According to vdW-DF-cx, the point defect O_F (site 1 of 2) in trirutile lithium hexafluorotitanate (8.33% O) has a net spin magnetisation per cell of 1 Bohr magnetons and a maximum spin magnetic moment on a single atom of 0.913 Bohr magnetons.

According to HISS, the (100) surface of tetragonal FePd₂Cu in No. 139 (7.8 Å film) (remark: doubtful: it includes the strain energy of another functional's geometry) has a specific surface energy of 1.2 J m⁻².

At the DFT-r2SCAN level, the (010) surface of HfTiV2O8 in Cmmm (9.9 Å film) shows a density of states N(E) averaged over approximately E_F ± 0.2 eV of 0.221 states/eV per atom, an electron spin polarization in an energy window around E_F of 100 % and a maximum spin magnetic moment on a single atom of 1.113 Bohr magnetons.

At the DFT-PBEsol level, the neutral point defect Cᵢ in rhombohedral Zr₄InTe₈ in No. 166 (26-atom cell) shows a density of states N(E) averaged over approximately E_F ± 0.4 eV of 0.345 states/eV per atom.